Computed values

Crystal, Symmetry, Functional, Onset of direct absorption at 1 per μm [eV], Computed onset above band gap [eV], Onset of direct absorption at 10 per μm [eV], Direct absorption at 589 nm [per μm], Efficiency of an ideal solar cell 0.5 μm thick by direct absorption [%]
Cs2Cu(SeO4)2, P-1, r2SCAN shifted to the HSE06 gap, 4.19, 0.02, 5.17, 0.00, 0.0
C7H4N2F2, "P-1, #2", r2SCAN+rVV10 shifted to the HSE06 gap, 4.76, 0.10, 5.34, 0.00, 0.0